At the r2SCAN+rVV10 level, the band of the up-and-down vibration of H bonded to three Rh (one mode per cell) at the reacting site after the step N2H4 → NHNH2* + H* (N2H4 dissociates at a bond to H) on bare (111)-oriented Rh (A_cell = 1.0 nm²) (remark: such values missed their lab check in r2SCAN+rVV10; the product may have lower forms) shows a harmonic vibrational wavenumber ν̃ of 1107 1/cm and a harmonic vibrational frequency upon H-to-D isotopic substitution of 783 1/cm. At the DFT-r2SCAN level, the (Al_Ga + Nᵢ) complex in α-gallium(III) nitride (charge +1, Cs symmetry, local vibrational mode: the 5th highest of 6, in a phonon gap) (remark: its lab check passed, but had no case like this) shows a ν_harm(¹⁵N) − ν_harm(¹⁴N) for isotopic substitution of the defect N of -0.5 1/cm.